When In2PAs (R3m) is calculated with r2SCAN+D4 (remark: without LO-TO splitting), the top optical phonon is 309 cm-1.
We ran MACE-MPA-0 (machine-learned potential) on Se4SiSn (I-4, #82) and found that its elastic constant C44 is 13.72 GPa, its Poisson's ratio (Hill average) is 0.237, its longitudinal speed of sound in a polycrystal is 2.561 km/s, its transverse speed of sound in a polycrystal is 1.503 km/s and its elastic Debye temperature is 159.0 K.
We ran DFT (PBEsol) on In4P3As (Pm) and found that its shear modulus (Hill average) is 30.35 GPa, its Young's modulus (Hill average) is 78.55 GPa, its Poisson's ratio (Hill average) is 0.294, its Vickers hardness (empirical estimate) is 4.582 GPa and its longitudinal speed of sound in a polycrystal is 4.565 km/s.
We ran PBE+D3(BJ) on BiSbSeTe2 (R3m) (+2.4% uniaxial strain along [0001]) and found that its lattice constant a is 4.218 Å, its lattice constant c is 30.09 Å, its density is 7.142 g/cm³, its mean distance to the nearest neighbour is 3.017 Å, its shortest distance from Bi to its first shell of neighbours is 3.043 Å and its longest distance from Bi to its first shell of neighbours is 3.073 Å.
When delta-molybdenum mononitride (P63mc, #186) (biaxially strained by -0.5% in the (0001) plane) is calculated with revPBE, the density of states within about 0.4 eV of the Fermi level is 0.409 states/eV per atom.
When O6Pb2SbSc (Imm2, #44) (biaxially strained by -1.6% in the (100) plane) is calculated with DFT-LDA, the mean electron mass is 0.33 m_e.
When Cd2Se3Sn2Te (Pmmm, #47) (biaxially strained by +2.25% in the (001) plane) is calculated with TPSS, the computed band gap is 0.00 eV.
We ran GW (G0W0 from PBEsol) on tungsten molybdenum telluride (WMoTe4) (P-6m2, #187) (at 2 GPa) and found that its computed band gap is 0.86 eV.
We ran PET-OMat-S (machine-learned potential) on L12 Fe3Ni (biaxially strained by -1.2% in the (111) plane) and found that its volume is 10.2 Å³/atom.
When C5GeSi4 (R3m, #160) (at 1.5 GPa) is calculated with GFN1-xTB (tight binding), the volume is 12.0 Å³/atom.
We ran PET-MAD-S 1.6 (machine-learned potential) on GaAlP2 (R3m) (-1.5% biaxial strain in the (11-20) plane) and found that its volume is 20.0 Å³/atom.
We ran MACE-MPA-0 (machine-learned potential) on scandium gold cadmium germanide (Sc2AuCdGe2) (Pmm2, #25) and found that its lowest optical phonon at the zone centre (negative if imaginary) is 28.13 cm⁻¹.